Computed values

compound	system	functional	remark	result
α-cristobalite SiO2(101) slab with single (Q3) silanols at a coverage of 4.9 nm⁻²	surface O atom (bonded to Si, and to In of the adsorbate; 0.3 Å below the adsorbate-free surface's top heavy atom) beside reacted InMe2(OiPr) (turned into C5H14InO (with H from the slab, on O)), areal coverage of 0.61 per square nanometer	r2SCAN ΔSCF on r2SCAN+rVV10 geometries	its lab check passed, but had no case like this; other products may be lower	core-level O 1s binding energy (from the vacuum level of the adsorbate-free surface, calibrated to one measured line) 535.81 eV; core-level O 1s binding-energy shift (relative to the substrate's own line) -2.16 eV; initial-state part of the O 1s shift (relative to the substrate's own line) -1.56 eV; final-state (screening) part of the O 1s shift (relative to the substrate's own line) -0.60 eV
bare monoclinic HfO2(-111)	surface O atom (bonded to 2 Hf, and to Si of the adsorbate; 0.1 Å above the adsorbate-free surface's top heavy atom) beside the adsorbed product of the step SiMe3(NMe2) → SiMe3* + NMe2*, coverage 0.76 per nm²	HSE06 ΔSCF on r2SCAN+rVV10 geometries	its lab check passed, but had no case like this; the product may have lower forms	core-level O 1s binding energy (from the vacuum level of the adsorbate-free surface, calibrated to one measured line) 536.13 eV; core-level O 1s binding-energy shift (relative to the substrate's own line) 0.65 eV